Computed values

According to a search for surface states (r2SCAN), Rb2PtI4Cl2 (space group I4/mmm) has a calculated combined extension of occupied and unoccupied surface states into the gap of 0.01 eV, a calculated extension of filled surface states into the gap from the valence band edge of 0.00 eV and a calculated extent of unoccupied surface states into the band gap of 0.01 eV.